Formula; Space group; Case; Functional; Work function [eV]; measured
ZrGa3; -; (100) thin film, thickness ~10 Å, Si replacing the outermost Ga atoms; LDA; 4.56; -
rhombohedral AgAl(11-20) slab; R-3m, no. 166; t_film = 10.2 Å; WC; 4.12; -
Ti2GaSi; -; (010) thin film, approximately 10 Å thick, indexed in the ordered unit cell, with Al on the outermost Ga sites; PBE; 4.25; -
W; Im-3m; (111) surface, 16.4 Å film; PBEsol; 4.27; work function 4.46 eV (single crystal, (111) face, field emission)